DFT results

Task: estimate the PET-MAD-S 1.6 (machine-learned potential) result for rhombohedral Cu$_{3}$AsSe$_{3}$S [R3m] (under an applied pressure of 1 GPa) (remark: without LO-TO splitting).
Answer: highest phonon wavenumber at q = 0 (without LO–TO splitting) 301 cm-1

Q: What does SCAN0 give for orthorhombic MgInAlO$_{4}$ [Imma]?
A: The calculated min. direct gap is 5.431 eV.

Q: What does LDA give for orthorhombic VIr$_{3}$ [Pmmn]?
A: The heat of formation is -0.5 eV atom⁻¹.

Task: estimate the PET-OMat-S (machine-learned potential) result for tetragonal HfV$_{5}$Sn$_{2}$ [P$\bar{4}$m2].
Answer: polycrystalline shear modulus in the Voigt-Reuss-Hill approximation 20.82 GPa, VRH Young's modulus 59.28 GPa, second-order elastic constant C$_{11}$ 218.0 GPa, second-order elastic constant C$_{12}$ 85.94 GPa, second-order elastic constant C$_{13}$ 87.68 GPa and second-order elastic constant C$_{33}$ 204.2 GPa

Task: estimate the PBEsol result for orthorhombic VPt$_{3}$ [Fmmm].
Answer: average DOS within approximately ±0.4 eV of the Fermi level 0.948 states/eV per atom, DOS spin polarization near E$_{F}$ 17.13 % and largest local magnetic moment (spin contribution) 0.517 μ_B
When VPt3 (phase not stated) is measured, the ordered moment is 1 μB (for V, 1.7 K, atomically ordered).

Q: What does HSE06 give for La4Pd3PtBi4 [P-43m]?
A: The calculated E$_{gap}$ is 0.3 eV.

Task: estimate the r²SCAN result for AuCuAl [P3m1].
Answer: average DOS within approximately ±0.2 eV of the Fermi level 0.241 states/eV per atom, average band velocity magnitude at E$_{F}$ 10.67 10⁵ m/s, direction-averaged ω$_{p}$ 7.785 eV, intraband plasma frequency ω$_{p}$ (E ∥ ab) 8.114 eV, bare c-axis plasma frequency ω$_{p}$,c 7.081 eV and ρ$_{0λ}$ averaged over transport directions 9.737 10⁻¹⁶ Ω m²

Q: What does GW (G0W0@r2SCAN) give for AlB2N3 [Cmc21] (at 8 GPa)?
A: The calculated E$_{gap}$ is 6.1 eV.

Task: estimate the r²SCAN result for monoclinic Mg$_{2}$HgZnTe$_{3}$Se [Pm].
Answer: conduction-band effective mass 0.14 m_0

Q: What does r²SCAN give for monoclinic Ag$_{2}$ZnSiSSe$_{3}$ [Cm]?
A: The average volume per atom is 23 Å3/atom.

Q: What does PBEsol give for hexagonal CsScS$_{2}$ [P6$_{3}$/mmc]?
A: The bulk modulus K is 51 GPa.

Task: estimate the LDA result for NiCo3GeSi3 [R3].
Answer: average DOS within approximately ±0.2 eV of the Fermi level 0.395 states/eV per atom